First-principles data

[transition-state theory on r2SCAN+rVV10] bare Ru(0001) surface, reaction [C5H14NSi]* + Ru(acac)2(CO)2 → acac* + [C5H14NSi]Ru(acac)(CO)2* (Ru(acac)2(CO)2 = bis(acetylacetonato)dicarbonylruthenium) at a full inhibitor layer of (dimethylamino)trimethylsilane (bound by SiMe3(NMe2) → SiC5H14N* + ½ H2; 1.9 per nm²), at a gas pressure of 10 Pa, in a 1.57 nm² simulation cell (remark: not checked against measurements; from a constrained structure, not a true saddle; with estimated vibrations): base-10 logarithm of the Arrhenius A factor for reaction from the adsorbed precursor state in s⁻¹ at 250 °C = 13.1, base-10 logarithm of the unimolecular rate constant from the adsorbed state in s⁻¹ at 250 °C = -33.7
[RPBE + a Boltzmann size-effect model] cubic YMgCu4 (space group F-43m), grain-boundary-free, perfectly rough surfaces (p = 0), orientationally averaged (remark: not checked against measurements; its bulk resistivity comes from a calculation that missed its lab check): 295 K resistivity of a square nanowire, 5 nm × 5 nm cross-section = 40.9 uOhm cm, 295 K resistivity of a square nanowire, 10 nm × 10 nm cross-section = 27.0 uOhm cm, 295 K resistivity of a square nanowire, 20 nm × 20 nm cross-section = 20.0 uOhm cm, 295 K resistivity of a square nanowire, 50 nm × 50 nm cross-section = 16.0 uOhm cm
[transition-state theory on ωB97M-V//r2SCAN+rVV10] amorphous SiO2 with a surface OH concentration of 4.1 × 10¹⁴ cm⁻², etch step (*O)3SiF + H(g) → (*O)2SiF• + *OH (H• breaking the Si-O back bond, from the O side), initial Si site coordination: 1 F at 1.58 Å + 3 O at 1.60/1.61/1.63 Å, A_cell = 1.45 nm² (remark: r2SCAN+rVV10 missed its lab check on barriers; one patch of a glass that a learned potential made; one site of one small amorphous model; semilocal DFT tends to lower or remove radicals' barriers; the reference surface relaxed to a lower form; the surface is metastable, as it has a lower form): log10 of the rate in s⁻¹ at which a free site reacts over the barrier with the gas at 1 Torr, 25 °C = -23.6, log10 of the rate in s⁻¹ at which a free site reacts over the barrier with the gas at 1 Torr, 250 °C = -11.2, log10 of the rate in s⁻¹ at which a free site reacts over the barrier with the gas at 1 Torr, 600 °C = -4.5
[CCSD(T)//ωB97X-D3(BJ)] gas-phase SiH3⁺ formation via e⁻ + Si(SiH3)3 → Si(SiH3)2 + SiH3⁺ + 2e⁻ (remark: not checked against measurements): reaction threshold energy from thermochemistry at 0 K = 10.73 eV
[transition-state theory on rev-vdW-DF2//r2SCAN+rVV10] a-Ta2O5 with an OH site density of 4.7 sites/nm², bis(dimethylamino)dimethylsilane adsorbed, 1.27 nm² supercell (remark: not checked against measurements; one patch of a glass that a learned potential made; the slab has a lower form): Ea(molecular desorption, 250 °C) in the Arrhenius rate law = 1.18 eV, common logarithm of k_des in s⁻¹ for the molecularly adsorbed species leaving intact at 150 °C = 6.3, common logarithm of k_des in s⁻¹ for the molecularly adsorbed species leaving intact at 250 °C = 9.0, common logarithm of k_des in s⁻¹ for the molecularly adsorbed species leaving intact at 350 °C = 10.8, common logarithm of k_des in s⁻¹ for the molecularly adsorbed species leaving intact at 450 °C = 12.1
[r2SCAN+rVV10] Mg_Ga in free-standing monolayer GaSe (remark: not checked against measurements): formation energy when neutral (from hcp Mg and solid Ga) = 0.20 eV
[r²SCAN] Pca2₁ Hf0.5Zr0.5O2 with 6.25% La on cation sites, compensated by vacancies on 1.56% of O sites, (001) film, -3% biaxial strain, one Hf15Zr15La2O63 SQS (remark: not checked against measurements): average clamped static dielectric constant = 22.6, εzz^S (static, z along the film normal) = 25.6, mean optical dielectric constant = 4.87, clamped static relative permittivity along a (long axis) = 19.7, ε22^S (static) = 22.5, static dielectric tensor component ε33 at fixed strain, with 3 along the polar axis c = 25.6
[r2SCAN+SOC] hexagonal RbAu4In6 (space group P-6m2), r2SCAN-relaxed structure: resistivity–mean free path product for transport along a, constant-λ approximation = 23.8 ×10⁻¹⁶ Ω m², product of bulk resistivity and electron mean free path for current along c, with constant mean free path = 13.0 ×10⁻¹⁶ Ω m², ρ×λ figure of merit (constant mean free path, from the isotropic average of the conductivity tensor) = 18.7 ×10⁻¹⁶ Ω m²
[LDA on PBEsol geometries] orthorhombic NiSi (space group Pnma), randomly distributed C interstitials, 3.1 per 100 host sites, initial site from a DFT search (remark: the interstitials may not be on their most stable site): electronic density of states at the Fermi energy, N(EF) = 0.29 states/(eV atom)
[B2GP-PLYP-D3(BJ)//ωB97X-D3(BJ)] electron-induced dipolar dissociation of gaseous TiOF2 into F⁻ and TiOF⁺ (remark: not checked against measurements): reaction threshold energy from thermochemistry at 0 K = 10.69 eV
[r2SCAN+rVV10] fluorinated bixbyite In2O3(111), with 3.4 F per nm², ligand transfer F* + HI → I* + HF, which hands I to a top In atom (originally bonded to 3 O and 3 F), 1.78 nm² cell: atomic charge of the reacting In atom at the transition state from Bader analysis = 1.92 e, atomic charge of the reacting F atom at the transition state from Bader analysis = -0.76 e, atomic charge of the reacting H atom at the transition state from Bader analysis = 0.30 e, atomic charge of the reacting I atom at the transition state from Bader analysis = -0.21 e
[PBE0-D3(BJ)//ωB97X-D3(BJ)] gaseous CH2Ph, name: benzyl radical: adiabatic ionization energy (AIE) = 7.27 eV